DFT results

Compound; Symmetry; System; Functional; Remark; Surface energy [J/m²]
anti-CdI2-type dititanium oxide; -; (10-11) face, film thickness 11.4 Å; PW91; doubtful: it includes the strain energy of another functional's geometry; 1.6
TiSi2-type titanium digermanide; -; (100) face, film thickness 5.1 Å; WC; doubtful: it includes the strain energy of another functional's geometry; 1.1
protactinium dicarbide; I4/mmm; (001) face, film thickness 6.1 Å; r2SCAN+SOC; doubtful: it includes the strain energy of another functional's geometry; 1.7
Na2Au3; Immm; (100) face, film thickness 7.1 Å; PBE+D3(BJ); doubtful: it includes the strain energy of another functional's geometry; 0.9